Within r2SCAN+rVV10, Ba2CuO3(100) surface (Immm) is found to have an IP of 2.0 eV.